MACE-MPA-0 (machine-learned potential) gives tetragonal LuHfIn (P4/nmm) a V/N of 25.1 Å³ per atom.
r²SCAN predicts that orthorhombic SiCoGe (Pnma) ([010] axis strained uniaxially by +1%) has a V/N of 14.1 Å³ per atom.
PET-OMat-S (machine-learned potential) predicts that tetragonal K$_6$ZnCdH$_{10}$ (I$\bar{4}$2m) (+1% (001) biaxial strain) has a V/N of 18.8 Å³ per atom.
r²SCAN gives monoclinic C$_{13}$H$_{11}$Br$_2$N$_2$Sb (Cm) (pressure: 8 GPa) a softest optical mode frequency at q = 0 (negative if unstable) of 76.13 1/cm, an orientationally averaged electronic relative permittivity ε$_r$,∞ of 4.640 and a zero-frequency electronic refractive index (directional average) of 2.154.